Simulation summary

[r2SCAN+rVV10] a single Os adatom on Al(111) (remark: it's partly embedded in the top layer): d_min(adatom–Al) at the lowest-energy adsorption site = 2.30 Å, height h at the preferred adsorption site, above the top atom of the clean surface = 0.94 Å, abs(μ_spin) on the adatom (Hirshfeld, lowest site) = 0.00 μ_B